DFT results

1. amorphous InGaZnO4, Zn atom (bonded to 4 O; 3.89 Å from the defect) at an O vacancy (charge 0; the missing O was bonded to 1 In and 3 Zn; nearest metals Zn at 1.6 Å, Zn at 1.8 Å, In at 1.9 Å, Zn at 2.5 Å and Ga at 3.3 Å): LAK on r2SCAN geometries (remark: such values missed their lab check; a learned potential made the glass; the sign means little, as η is near 1) ⁶⁷Zn NMR quadrupolar coupling parameter C_Q -25.3 MHz